Simulation summary

According to PBE, RuV2WO10 (space group Pmn21) has an electronic density of states near the Fermi level (within about 0.4 eV) of 0.283 states/eV per atom.

According to r2SCAN, CsCl-type PbSe (remark: doubtful) has an electronic density of states near the Fermi level (within about 0.4 eV) of 0.285 states/eV per atom.

According to TPSS, SnW3O8 (space group R-3) has an electronic density of states near the Fermi level (within about 0.4 eV) of 0.460 states/eV per atom.

At the WC level, GdSn3 (space group P4/mmm) shows an electronic density of states near the Fermi level (within about 0.4 eV) of 0.733 states/eV per atom and a largest on-site spin moment of 6.896 μ_B.

At the LDA level, Cu2In2HfSnO8 (space group Imm2) shows an electronic density of states near the Fermi level (within about 0.4 eV) of 0.357 states/eV per atom, a near-E_F spin polarization of -18.65 % and a largest on-site spin moment of 0.113 μ_B.

At the rSCAN level, Mn (space group P4132) shows an electronic density of states near the Fermi level (within about 0.4 eV) of 1.422 states/eV per atom.

At the PBEsol level, NbMoN2 (space group P-3m1) (ordered, space group P-3m1, 25% unlike pairs) shows an electronic density of states near the Fermi level (within about 0.4 eV) of 0.404 states/eV per atom.

According to PBE, Co6MnO8 (space group R-3m) (remark: doubtful) has an electronic density of states near the Fermi level (within about 0.4 eV) of 0.982 states/eV per atom and a largest on-site spin moment of 2.505 μ_B.

At the r2SCAN level, rock salt HgS (space group Fm-3m) (relaxed from the rocksalt structure) shows an electronic density of states near the Fermi level (within about 0.4 eV) of 0.321 states/eV per atom.

At the PBE level, Ni3O4 (space group Fd-3m) shows an electronic density of states near the Fermi level (within about 0.4 eV) of 0.618 states/eV per atom.

According to PBE+D3(BJ), Ti2S2SeTe (space group P3m1) has an electronic density of states near the Fermi level (within about 0.4 eV) of 0.622 states/eV per atom.

According to LDA, ThB12 (space group Fm-3m) (-1.2% (111) biaxial strain) has an electronic density of states near the Fermi level (within about 0.4 eV) of 0.127 states/eV per atom, a strain energy per atom of 4.823 meV atom⁻¹ and an average of the two in-plane principal stresses (tension taken as positive) of -8.073 GPa.

At the BLYP level, RuNi7Si4 (space group P-3m1) (at 5 GPa) shows an electronic density of states near the Fermi level (within about 0.4 eV) of 0.522 states/eV per atom.

According to PBE, In2Ga (space group Fmmm) (Fmmm ordering) has an electronic density of states near the Fermi level (within about 0.4 eV) of 0.427 states/eV per atom.

According to WC, Y3Sc2InSb6 (space group P3m1) has an electronic density of states near the Fermi level (within about 0.4 eV) of 0.344 states/eV per atom.

According to PBEsol, Ni7AuIn4 (space group P-6m2) (under an applied pressure of 8 GPa) has an electronic density of states near the Fermi level (within about 0.4 eV) of 0.633 states/eV per atom.